Simulation summary

According to vdW-DF, VC in P6₃/mmc, hexagonal (relaxed from the NiAs structure type) has a theoretical bandgap energy of 0.0 eV. Measurements on VC (NaCl type, Fm-3m) find a band gap of 0 eV (a metal, no gap).
At the r2SCAN level, SrLiZnAs₂ in I-4m2, tetragonal (lattice fixed to that of SrPdZnAs₂) shows a theoretical bandgap energy of 0.0 eV.
At the r2SCAN level, La₄PTe₃ in R-3m, rhombohedral shows a theoretical bandgap energy of 0.0 eV.
At the HSE06 level, B2 RhAl (+1% (110) biaxial strain) shows a theoretical bandgap energy of 0.0 eV.
According to HSE06, In₆Al₃GaP₁₀ in Pm, monoclinic has a theoretical bandgap energy of 1.9 eV.
According to revM06, Ga2Te2ClBr in Cm (on the lattice of Al2Te2ClBr) has a theoretical bandgap energy of 3.5 eV.
At the LDA level, CrOs3 in Pmmn shows a theoretical bandgap energy of 0.0 eV.
At the HSE06 level, Sc₂PdSb₃ in P-4m2, tetragonal (-1.5% (001) biaxial strain) shows a theoretical bandgap energy of 0.0 eV.
At the vdW-DF2 level, SbAlPAs in Cm, monoclinic shows a theoretical bandgap energy of 0.0 eV.
At the HSE06 level, Ag₂Ga₂STe₃ in Pm, monoclinic (P1 site ordering, fraction of unlike pairs = 50%) shows a theoretical bandgap energy of 0.0 eV.
At the rSCAN level, MoSnS₂Se₂ in R3m, rhombohedral (pressurized to 3 GPa) shows a theoretical bandgap energy of 0.0 eV.
According to mBEEF, Ni2B in I4/mcm (-0.5% uniaxial strain along [001]) has a theoretical bandgap energy of 0.0 eV. Experimentally, unstrained Ni2B (I4/mcm) has a band gap of 0 eV (metallic, no gap).
At the rev-vdW-DF2 level, C₁₀H₈Br₂Cl₂Sb₂Pt in P-1, triclinic shows a theoretical bandgap energy of 0.4 eV.
At the PBEsol level, Co₅Ga₄Al in P4/mmm, tetragonal (+1.5% strain along [110], no Poisson relaxation) shows a theoretical bandgap energy of 0.0 eV.
At the HSE06 level, SnSeTe in I2₁2₁2₁, orthorhombic shows a theoretical bandgap energy of 1.9 eV.
According to HSEsol, Hf₃Nb₃Ru₄Ir₂ in P4/mmm, tetragonal has a theoretical bandgap energy of 0.0 eV.
According to OFR2, PtAg in R-3m, rhombohedral has a theoretical bandgap energy of 0.0 eV.
According to r2SCAN, IrCo₂Cu₂Al in Imm2, orthorhombic (pressurized to 6 GPa) has a theoretical bandgap energy of 0.0 eV.
At the DD-RSH-CAM level, B2CO in I-42d shows a theoretical bandgap energy of 5.0 eV.
According to HSEsol, MnFeCoNi₅ in Amm2, orthorhombic has a theoretical bandgap energy of 0.0 eV.
At the SCAN level, Mg₂HfGeO₆ in R3, rhombohedral (under uniaxial strain of +3.6% in the [0001] direction) shows a theoretical bandgap energy of 4.5 eV.
At the TASK level, Pb₃O₄ in P4₂/mbc, tetragonal (+2% (100) biaxial strain) shows a theoretical bandgap energy of 2.0 eV. In experiments on unstrained Pb3O4 (red lead, P42/mbc), the band gap is 2.25 eV.
At the HSE06 level, CaRuPb₂O₆ in R-3, rhombohedral (under uniaxial strain of +3% in the [1-100] direction) shows a theoretical bandgap energy of 0.0 eV.
At the LAK level, PtPdGe₂ in Pmn2₁, orthorhombic (+0.75% (001) biaxial strain) shows a theoretical bandgap energy of 0.0 eV.
At the r2SCANh level, PbRuO₃ in P2₁/m, monoclinic (pressurized to 4 GPa) shows a theoretical bandgap energy of 1.0 eV.
According to SOGGA, Pb₄Zn₂Se₃Te₃ in C2/m, monoclinic has a theoretical bandgap energy of 0.0 eV.
According to HSE06, InB3N3P in Amm2 (at 6 GPa) has a theoretical bandgap energy of 0.0 eV.
According to PBEsol, Pb₂ZnSnS₄ in R-3m, rhombohedral has a theoretical bandgap energy of 0.0 eV.
At the r2SCAN level, Ca₂ZrTiN₄ in P4mm, tetragonal shows a theoretical bandgap energy of 1.4 eV.
At the M06-HF level, GaSCl in R3m, rhombohedral (lattice fixed to that of AlSCl) shows a theoretical bandgap energy of 9.8 eV.
According to r2SCANh, C₄H₉NO₂Se in P-1, triclinic has a theoretical bandgap energy of 5.0 eV.
According to SCAN, V5MoC4 in P4/m has a theoretical bandgap energy of 0.0 eV.